| Crystal | System | Method | Remark | Result |
|---|---|---|---|---|
| host O atom near the interface of a-HfO2 on a-InGaZnO4 | 5.7 Å into the amorphous HfO2 from interface 1, total charge +1, reaction: O-H → H on another O, sought towards the channel's middle | HSE06 | one path at one site in one model; an end point may not be fully relaxed; not checked against measurements | Ea,fwd 0.61 eV |
| Si DB with Si_2O backbonding near the SiO2/Si(001) interface | 1.2 Å into the Si from interface 1, total charge 0, reaction: Si-H + H′2 → Si-H′ + HH′ | r2SCAN | one path at one site in one model; the same calculation in HSE06 missed its lab check | Ea,fwd 2.07 eV; back-reaction barrier, Eb,rev 1.45 eV; reaction energy ΔEr (EFS − EIS) 0.62 eV |